{"compound": "low-density a-InGaZnO₄ model with ρ = 5.24 g·cm⁻³", "system": "Zn atom (neighbours O at 1.92, 2.03 and 2.24 Å; H at 1.67 Å; nearest metal Zn at 2.88 Å; 1.67 Å from the defect) at an O vacancy holding one H (charge -1; as H on metal; the missing O was bonded to 2 In and 2 Zn; nearest metals In at 1.5 Å, In at 2.1 Å, Zn at 2.5 Å, Zn at 2.6 Å and Ga at 3.9 Å)", "method": "r2SCAN meta-GGA", "remark": "not checked against measurements; a learned potential made the glass; metals trap two of the electrons, and in HSE06 such forms are almost never as stable as charge +1; without the cell's charged background, about 0.2 eV higher per unit of positive charge; with the core hole its sign may differ", "initial-state contribution to the Zn 1s binding energy shift from the average over Zn atoms in the defect-free film [eV]": 0.74, "initial-state Zn 1s core-level shift (CLS) from the same atom's binding energy in the pristine structure [eV]": -0.06}